La2AlLuO6 [Pm], +2% uniaxial strain along [001], other dimensions held by HSE06@PBE → computed VBM–CBM gap 4.98 eV
Mg₂Cd₃AgCu₂ [C222] by rSCAN → computed VBM–CBM gap 0.00 eV
SrAg₂Te₂ [I4/mmm] by HISS → computed VBM–CBM gap 1.58 eV
Y₂CoCrO₆ [R3̄] by HSEsol → computed VBM–CBM gap 3.13 eV
Ti₂Ni₄AlGa [P4/mmm] by HSEsol (remark: doubtful: it relaxed to a cell whose proportions differ from the given one's by over 8%) → computed VBM–CBM gap 0.00 eV
Ba₂SnI₆ [R3̄m] by PBE0 → computed VBM–CBM gap 2.88 eV
AgCu₃In₃ [I4mm] by HSE12s (remark: doubtful: it relaxed to a cell whose proportions differ from the given one's by over 8%) → computed VBM–CBM gap 0.00 eV
MgGa6Al [P4/mmm], at 5 GPa by r2SCAN+rVV10 → computed VBM–CBM gap 0.00 eV
Nb₆FeBi₂ [P6̄2m] by hybrid DFT (HSE06) → computed VBM–CBM gap 0.00 eV
Ti4S6TeSe [P1] by r2SCAN+D3(BJ) → computed VBM–CBM gap 0.31 eV
PbHfS₃ [R3̄c] by hybrid DFT (HSE06) → computed VBM–CBM gap 1.95 eV
LiNi₂Al [P4/mmm], constrained to the MgNi₂Al lattice by r2SCAN+rVV10 → computed VBM–CBM gap 0.00 eV
Ga6NAs5 [P3m1], on the lattice of Ga6NP5 by hybrid DFT (HSE06) → computed VBM–CBM gap 0.00 eV
Ag3TeSe4 [Cmmm], -0.5% uniaxial strain along [001] by DFT (r2SCAN) → computed VBM–CBM gap 0.00 eV
C₅₁H₃₃Cl₃O₄S₄ [P1] by HSE06+D3 → computed VBM–CBM gap 3.53 eV
Mg₃MoN₃ [Cmcm], (001) biaxial strain, ε_∥ = +1.6%, ε_⊥ = 0 by rSCAN → computed VBM–CBM gap 0.00 eV